formula & symmetry & system & method & maximum displacement of a host atom from its unrelaxed position [Å] \\
\hline
Mn5Si3-type Nb$_5$Si$_3$ & - & neutral niobium vacancy (8-fold site), 32-atom cell & DFT-PBE & 0.107 \\
CoNiAl$_2$ & Pmma & neutral antisite aluminum on the nickel sublattice, 32-atom cell & DFT-PBEsol & 0.145 \\